Simulation summary

## gallium nitride, K_Ga, charge -1, spin 1/2, about Cs symmetry, nucleus: Ga with 4 N at 1.93 to 1.95 Å, 4.59 Å from the atom with the most spin, mean of 2 alike
HSE results
C_Q(⁶⁹Ga): -3.69 MHz
asymmetry parameter of the electric-field-gradient (EFG) tensor: 0.39
local spin population from Voronoi analysis: 0.004 electrons
local p-channel spin population (PAW-sphere projection): 0.004 electrons
N_d↑ − N_d↓ in the atom's PAW sphere: 0.001 electrons